Computed values

* LuNbO4 [I41/amd], at 6 GPa: r2SCAN+SOC volume 13.5 Å³ per atom